First-principles data

When an O atom (bonded to 3 In and 1 Zn; 2.63 Å from the defect) at an O vacancy holding one H (charge +1; as H on metal; the missing O was bonded to 3 In and 1 Zn; nearest metals Zn at 1.8 Å, In at 2.2 Å, In at 2.3 Å, In at 2.5 Å and Zn at 3.0 Å) in a-InGaZnO4 is calculated with DFT (r2SCAN) (remark: not checked against measurements; a learned potential made the glass; without the cell's charged background, about 0.2 eV higher per unit of positive charge; with the core hole its sign may differ), the initial-state O 1s core-level binding energy shift relative to the O average in the defect-free film is 0.47 eV and the initial-state O 1s core-level shift (CLS) from the same atom's binding energy in the pristine structure is 0.38 eV.